r2SCAN+rVV10 run on Ta4W3Sn(1 1 0) (space group Im-3m) finished: γ_surf = 2.80 J/m2
r2SCAN+rVV10 run on LiSc2Al5(2 1 1) (space group I4/mmm) finished: γ_surf = 1.63 J/m2
r²SCAN run on V2Mo3H(2 1 5) (space group I-4m2) finished: γ_surf = 2.95 J/m2
r2SCAN+rVV10 run on Zn2AsCl (space group I-42d), (102) surface finished: γ_surf = 0.53 J/m2
PBEsol run on SrPtAg4 (space group P-6m2), (11-20) surface finished: γ_surf = 1.04 J/m2
r2SCAN+rVV10 run on Cs2NaInAs2(0 1 0) (space group Ibam) finished: γ_surf = 0.19 J/m2
r²SCAN run on ordered Cs2Ga0.5Al0.5Bi2(1 2 0) (space group P2_1/m) (remark: perhaps lowered by a distortion) finished: γ_surf = 0.22 J/m2
r²SCAN run on Tc4C (space group R-3m), (10-17) surface finished: γ_surf = 2.61 J/m2
r²SCAN run on Na2Li2Zn15(10-11) (space group R-3m) finished: γ_surf = 0.84 J/m2
r2SCAN+rVV10 run on ordered CdIn3SnAs0.5P4.5(1 0 2) (space group P2) finished: γ_surf = 0.85 J/m2
r2SCAN+rVV10 run on Cs3H2I(01-11) (space group P-3m1) finished: γ_surf = 0.19 J/m2
r²SCAN run on TaWSi4(1 0 2) (space group P4/nmm) finished: γ_surf = 2.24 J/m2
r²SCAN run on Nb4WSi3 (space group I4/mcm), (301) surface finished: γ_surf = 2.62 J/m2
r²SCAN run on ErPdHg(20-21) (space group P-62m) finished: γ_surf = 1.12 J/m2
r²SCAN run on V6MnFe3(01-12) (space group R-3m) finished: γ_surf = 2.74 J/m2
r²SCAN run on bismuth pyrotitanate (Bi2Ti2O7) (space group Cc), (1 1 1)-oriented surface (remark: perhaps lowered by a distortion) finished: γ_surf = 0.83 J/m2
r2SCAN+rVV10 run on AgCuMgGeTe4 (space group I-4), (101) surface (remark: may be polar) finished: γ_surf = 0.51 J/m2
r2SCAN+U run on Rb5Cu5O8(O2)2 (space group C2/m), (001) surface finished: γ_surf = 0.22 J/m2
PBEsol run on MgPdSn(1 1 0) (space group F-43m) finished: γ_surf = 1.02 J/m2
r²SCAN run on Tl2CdSiTe4 (space group I-42m), (310) surface finished: γ_surf = 0.23 J/m2
r²SCAN run on CuAl3SiAs4Te(0 1 0) (space group P1) finished: γ_surf = 0.74 J/m2
r²SCAN run on tolovkite (IrSbS) (space group P213), (201) surface finished: γ_surf = 1.52 J/m2
r²SCAN run on Nb6IrSi(1 1 1) (space group Pmna) finished: γ_surf = 2.66 J/m2
r2SCAN+rVV10 run on Tm5S7(1 0 -1) (space group C2/m) finished: γ_surf = 0.72 J/m2